Simulation summary

formula & system & method & remark & result \\
\hline
solid Cr(C9H21OSi)4 (C9H21OSi has SMILES CC(C)(C)[Si](C)([O-])C(C)(C)C) & ordered model of a disordered molecular solid, C2/c symmetry, primitive-cell Z = 2 & PBE0-D4//rev-vdW-DF2 & the same calculation in rev-vdW-DF2 missed its lab check on differences between like compounds & energy of sublimation in the static-lattice approximation 146.5 kJ mol⁻¹; approximate solid-to-gas enthalpy change at 298 K (static energy change − 2RT) 141.5 kJ mol⁻¹; DFT-D4 dispersion term in the electronic sublimation energy 190.4 kJ mol⁻¹ \\
clean Cu(111) surface & C atom (bonded to O and 2 C; one of 2 alike) of intact adsorbed 2,2,6,6-tetramethyl-3,5-heptanedione (enol), coverage = 0.67/nm2 & r2SCAN ΔSCF on r2SCAN+rVV10 geometries & not checked against measurements & core-level C 1s binding-energy shift (relative to C bonded to O and 2 C in gaseous Hthd, a mean over 2 such atoms, after adding the adsorbate-free surface's work function) -1.56 eV; initial-state part of the C 1s shift (relative to C bonded to O and 2 C in gaseous Hthd, a mean over 2 such atoms, after adding the adsorbate-free surface's work function) 1.29 eV; final-state (screening) part of the C 1s shift (relative to C bonded to O and 2 C in gaseous Hthd, a mean over 2 such atoms, after adding the adsorbate-free surface's work function) -2.85 eV \\
wurtzite AlN & complex of a Ga atom occupying an Al lattice site and a Hf atom occupying an Al lattice site, charge -1, atom: Hf with 4 N at 2.02 to 2.19 Å, part of the defect & r²SCAN & - & ground-state Bader charge of Hf 2.14 e \\
the transition state for diffusion of O into the Al-terminated RuAl(100) surface & the most weakly bound atom of an adsorbed layer of 5.6 O atoms/nm² (4 per cell), with the others left on the surface, between its most stable site up to 2.15 Å deep and that 2.15 to 4.3 Å deep & rev-vdW-DF2 & the saddle leads to a state with another adatom moved & lower of the two O vibrational frequencies perpendicular to the path (host atoms fixed) 394 cm-1; wavenumber ν̃ of the higher of two localised O modes across the path in a static lattice 663 cm-1 \\
hydroxylated α-cristobalite SiO$_2$(101) (single silanols, 4.9 OH/nm²) & reaction Zn-O-H* + SiH(NMe2)3 → Zn-O-SiH(NMe2)2* + HNMe2 (next cycle's ligand exchange; following O-H* + ZnMe2 → O-ZnMe* + CH4 and then O-ZnMe* + H2O → O-Zn(OH)* + CH4; the grafted Zn is bonded to one O and one OH of the surface), 1.63 nm² supercell & r2SCAN+rVV10 & includes a rearrangement of the surface; other bonds change too; the reference surface relaxed to a lower form & ΔE$_{ZPE}$ for reactant adsorption before reaction -0.04 eV \\
amorphous HfO2 on amorphous Al2O3 & Hf atom (bonded to 7 O at 1.99 to 2.50 Å; 2.9 Å from the defect's centre; 1.0 Å into the amorphous HfO2 from the interface) at interstitial H (charge +1; 0.6 Å into the amorphous HfO2 from the interface) in a stack & PBEsol ΔSCF on HSE06 geometries & atoms' shifts narrowly missed their lab check; one small model of the interface; includes a wider rearrangement of the stack; the frozen core made Hf's shifts 21% too large in test molecules & core-level shift (CLS) of Hf 4f from its mean binding energy inside the pristine (defect-free) amorphous HfO$_2$ 0.59 eV; initial-state (IS) core-level shift ΔE$_{IS}$ of Hf 4f, with the mean binding energy inside the defect-free amorphous HfO$_2$ taken as zero 0.52 eV; total minus initial-state Hf 4f BE shift, both measured from the mean line inside the amorphous HfO$_2$ with the defect absent 0.07 eV \\
the gas-phase dissociation NMe2⁺ (rearranged) → MeN=CH2 + H⁺ & parent molecule: dimethylaminyl radical & ωB97M-V//ωB97X-D3(BJ) & not checked against measurements & reaction energy for dissociation at 0 K 9.15 eV \\
cubic In$_2$O$_3$ & Cd atom occupying an In lattice site, charge 0, spin 1/2, on the In site with 6 O at a mean 2.19 Å, about C2 symmetry, nucleus: In with 6 O at 2.13 to 2.23 Å, 2.22 Å from the atom with the most spin, mean of 2 alike & r2SCAN on HSE06 geometries & - & ¹¹⁵In nuclear quadrupole coupling constant 115 MHz; site spin magnetisation (Voronoi-cell integration) -0.001 electrons \\
sapphire (Al$_2$O$_3$) & complex of a Ge atom occupying an Al lattice site and a Mg atom occupying an Al lattice site, charge +1, spin 1/2, about C1 symmetry, nucleus: O with 4 Al at 1.86 to 1.97 Å, 2.45 Å from the atom with the most spin & r2SCAN on HSE06 geometries & HSE06, which gave the structure, may spread the hole too far & eQV_zz/h at the ¹⁷O nucleus 2.43 MHz; site spin magnetisation (Voronoi-cell integration) 0.085 electrons \\
initially bare hexagonal La$_2$O$_3$(0001) after adsorption of 3.3 HCl per nm² & 1.20 nm² surface cell & r2SCAN+rVV10 & a rebuilt layer, which a real surface needn't reach & N$_{broken}$ (back bonds, per cell) 10 \\
interstitial H near the interface of ZrO2/SiO2 on Si(001) & 2.7 Å into the amorphous SiO2 from interface 3, the second interface of SiO2 with ZrO2, bonded to 1 O at charge +1, bonded to 1 Si at charge -1, Fermi level at the VBM of Si, against H2 molecules & r²SCAN & one site in one model; not converged with the cell's size; not checked against measurements & defect formation energy in charge state -1 0.52 eV \\
aminated monoclinic HfO$_2$(001) with 3.8 bridging NH$_2$ and 3.8 bridging OH per square nanometre & band of the antisymmetric Hf-O stretch of OH bonded to two Hf (mixed with the antisymmetric Hf-N stretch of NH bonded to three Hf; one mode per cell) at the reacting site after the step N-H* + HfCl4 → N-HfCl3* + HCl, cell area 1.1 nm² & GGA-PBEsol & such values missed their lab check in r2SCAN+rVV10; the product may have lower forms; less sure, as it couples to atoms that were held & harmonic vibrational wavenumber ν̃ 589 cm-1 \\